Task: estimate the r²SCAN+rVV10 result for NaGaS2 (C2, monoclinic).
Answer: net magnetic moment μ 0.0 μ_B/atom

Q: What does r2SCAN give for Sr4LaBiSe4 (I4/m, tetragonal)?
A: The net magnetic moment μ is 0.0 μ_B/atom.